Computed values

compound & symmetry & theory & remark & net magnetic moment [μB per atom] \\
\hline
HgCdF4 & I41/amd & DFT-PBE & - & 0.0 \\
RbAl(SO$_4$)$_2$ & P-3m1 & r²SCAN0 & - & 0.0 \\
Sc$_6$ZnSiO$_2$ & Fm-3m & DFT (r2SCAN) & - & 0.0 \\
ScIrGa & Pnma & DFT (r2SCAN) & - & 0.0 \\
TiWB$_2$ & I4$_1$md & DFT (r2SCAN) & - & 0.0 \\
Ca$_3$Y$_2$Sb$_4$ & P-3m1 & DFT (r2SCAN) & - & 0.0 \\
YbOs$_2$Si & Cmcm & DFT (r2SCAN) & - & 0.0 \\
CeHfNi$_8$B$_2$ & P6/mmm & DFT (r2SCAN) & - & 0.0 \\
V$_3$CN & C2/m & DFT (r2SCAN) & - & 0.0 \\
TiO$_2$ & P6$_2$22 & hybrid DFT (HSE06) & - & 0.0 \\
beta-Li3N & P63/mmc & r²SCAN+rVV10 & - & 0.0 \\
Y$_3$Th$_3$O$_4$Te$_{10}$ & Amm2 & r²SCAN+rVV10 & - & 0.0 \\
Co$_2$AlSi & Fm-3m & DFT (r2SCAN) & - & 0.3 \\
C14 Laves phase Mo$_2$Ni$_3$Si & - & DFT-PBE & - & 0.0 \\
Sr2CoWO6 (strontium cobalt tungstate) & C2/m & r²SCAN+U & - & 0.0 \\
Hf$_4$SiBi$_2$ & I4/mcm & DFT (r2SCAN) & - & 0.0 \\
BaAg$_2$PbS$_3$ & P2$_1$/m & hybrid DFT (HSE06) & - & 0.0 \\
Mn$_2$Ni$_2$AsP & P-4m2 & DFT (r2SCAN) & - & 1.3 \\
Ca$_2$CrAs$_2$ & Ibam & DFT (r2SCAN) & - & 0.0 \\
BeMn$_2$O$_4$ & Pnma & r²SCAN+U & - & 0.6 \\
CuMn2O4 & P2/m & r²SCAN+rVV10 & the magnetic order is undecided & 1.0 \\
TaMnFe & Cmcm & DFT (r2SCAN) & - & 0.0 \\
CrTi$_3$N$_4$ & Pm-3m & DFT-PBE & - & 0.3 \\
MgIn$_3$ & Pmmn & DFT-PBE & - & 0.0 \\
LaPdAuIn$_2$ & P4/nmm & DFT-PBE & - & 0.0 \\
BaMnTc2O6 & R3 & r²SCAN+U & - & 0.5 \\
CsIrS2 & R-3m, No. 166 & r²SCAN+rVV10 & - & 0.0 \\
Fe$_4$BeP & P-3m1 & DFT (r2SCAN) & - & 1.4 \\
LiAg$_3$O$_2$ & Ibam & r²SCAN+rVV10 & - & 0.0 \\
LiCo$_2$MnO$_4$ & P-1 & r²SCAN+U & - & 1.2 \\
La$_2$CuAuSe$_4$ & P2$_1$2$_1$2 & r²SCAN+rVV10 & - & 0.0 \\
Cs2PdI4Cl & Amm2, No. 38 & r²SCAN+rVV10 & - & 0.0 \\